| Formula | Space group | Case | Method | Remark | Defect formation energy [eV] |
|---|---|---|---|---|---|
| HfSn<sub>3</sub>S<sub>7</sub>Se | No. 160 | neutral V<sub>S</sub> (site 2 of 3), pure-element reservoirs, 24-atom supercell | DFT (r2SCAN) | - | 1.59 |
| Ti<sub>2</sub>V<sub>2</sub>GeSi | No. 99 | neutral Vac<sub>Ge</sub>, pure-element reservoirs, 24-atom supercell | MACE-MPA-0 (machine-learned potential) | - | 3.76 |
| AuAsS4 | P-1 | neutral Au-on-S antisite (site 3 of 4), 36-atom cell, from the pure elements | r²SCAN+rVV10 | - | 1.33 |
| Ni<sub>2</sub>PO<sub>5</sub> | No. 70 | neutral Ni<sub>P</sub>, pure-element reservoirs, 32-atom supercell | DFT (PBEsol) | - | 6.18 |
| MgZr<sub>2</sub>Sn | No. 139 | neutral Mg<sub>Zr</sub>, pure-element reservoirs, 36-atom supercell | DFT (r2SCAN) | - | 0.55 |
| HfRu<sub>2</sub>FeC | No. 123 | neutral V<sub>Fe</sub>, pure-element reservoirs, 30-atom supercell | hybrid DFT (HSE06) | doubtful: it includes the strain energy of another functional's geometry | -4.32 |
| ScCu<sub>6</sub>O<sub>8</sub> | No. 225 | neutral Cu<sub>i</sub>, pure-element reservoirs, 60-atom supercell | DFT (LDA) | doubtful: it includes the strain energy of another functional's geometry | 1.95 |
| Cd<sub>2</sub>Zn<sub>2</sub>STe<sub>3</sub> | No. 6 | neutral Te<sub>Cd</sub> (next to 1 S and 3 Te), pure-element reservoirs, 32-atom supercell | DFT (r2SCAN) | - | 3.10 |